First-principles data

compound, space group, system, method, remark, result
GaAl5N3As3, P3m1, "neutral N vacancy (site 2 of 3), 48-atom cell", r2SCAN meta-GGA, -, electronic DOS in a window of about ±0.4 eV centered on the Fermi energy 0.129 states/eV per atom
LuFeGaO4, Cm, -, vdW-DF, doubtful, electronic DOS in a window of about ±0.4 eV centered on the Fermi energy 0.413 states/eV per atom; spin polarization near the Fermi level -93.85 %
SrAu5, #191, -, rev-vdW-DF2, -, electronic DOS in a window of about ±0.4 eV centered on the Fermi energy 0.345 states/eV per atom
SnSiGe2, R3m, "neutral Ge-on-Sn antisite (site 2 of 2), 32-atom cell", DFT (PBEsol), -, electronic DOS in a window of about ±0.4 eV centered on the Fermi energy 0.087 states/eV per atom
Nb2SC MAX phase, P63/mmc, -, WC, -, electronic DOS in a window of about ±0.4 eV centered on the Fermi energy 0.440 states/eV per atom
fluorite-type PtGa2, -, -, PW91, doubtful, electronic DOS in a window of about ±0.4 eV centered on the Fermi energy 0.445 states/eV per atom
GeSb2Se4, #166, "neutral V(Ge) defect, 28-site supercell", r²SCAN+rVV10, -, electronic DOS in a window of about ±0.4 eV centered on the Fermi energy 0.349 states/eV per atom
Si4GeC3, #215, -, TPSS, doubtful, electronic DOS in a window of about ±0.4 eV centered on the Fermi energy 0.115 states/eV per atom
Y3TiO6, #189, "P(O) defect (next to 2 Ti), 16.7% P substitution", DFT (PBEsol), -, electronic DOS in a window of about ±0.4 eV centered on the Fermi energy 0.009 states/eV per atom; net spin magnetic moment per cell 0.000 Bohr magnetons; largest local magnetic moment (spin contribution) 0.000 Bohr magnetons
Ac2ZnPb, #225, "La(Ac) defect, site fraction 1/16", r2SCAN meta-GGA, -, electronic DOS in a window of about ±0.4 eV centered on the Fermi energy 0.841 states/eV per atom
Fe2Co6PdPtNi6, #121, -, PW91, -, electronic DOS in a window of about ±0.4 eV centered on the Fermi energy 1.127 states/eV per atom; spin polarization near the Fermi level -50.72 %; largest local magnetic moment (spin contribution) 2.628 Bohr magnetons
WMoC, #18, "neutral V(C) defect (next to 4 Mo and 2 W), 24-site supercell", DFT (PBEsol), -, electronic DOS in a window of about ±0.4 eV centered on the Fermi energy 0.528 states/eV per atom